Hf₀.₅Zr₀.₅O₂ (polar orthorhombic Pca2₁) doped with Gd on 6.25% of the cation sublattice and charge-balanced by vacancies on 1.56% of O sites, (001) film at +3% biaxial strain, one quasi-random Hf15Zr15Gd2O63 cell, uniform polarization reversal with oxygen crossing the cation planes, through Pbcm; HSE06 on r²SCAN+rVV10 geometries (remark: 4f levels left out); computed band gap (at the transition state): 4.53 eV